Calculations on V3CS3 in P21/m with r2SCAN meta-GGA yield a number of electrons in occupied 3d states per V atom of 3.8, an occupied V 3d band centre relative to EF of -2.92 eV, a number of electrons in occupied 2p states per C atom of 3.4, an occupied C 2p band centre relative to EF of -4.44 eV, a number of electrons in occupied 3p states per S atom of 4.5 and an occupied S 3p band centre relative to EF of -3.89 eV.

With r2SCAN meta-GGA, we obtain for Ni3PtSi4 in Pmm2, no. 25 an intraband plasma frequency of 4.55 eV, a Fermi-surface rms average of vF of 6.23 ×10⁵ m/s, a ρ0λ product of 16.2 ×10⁻¹⁶ Ω m², an ωp,min of 3.99 eV, a largest intraband plasma frequency of 5.14 eV and a ρλ product along the best axis of 12.1 ×10⁻¹⁶ Ω m².

With r2SCAN meta-GGA, we obtain for BaPd2Ga2 in I4/mmm a number of electrons in occupied 5p states per Ba atom of 5.9, an occupied Ba 5p band centre relative to EF of -13.62 eV, a number of electrons in occupied 4d states per Pd atom of 9.3, an occupied Pd 4d band centre relative to EF of -3.29 eV, a number of electrons in occupied 4s states per Ga atom of 1.4 and an occupied Ga 4s band centre relative to EF of -6.26 eV.

With r2SCAN+rVV10, we obtain for Ag2GeSiTe4 in Fmm2 a CBM effective mass of 0.23 m₀.